At the HSE06 level, ordered Sn₀.₄Ge₀.₆Te (space group Immm) shows a calculated direct band gap of 0.319 eV.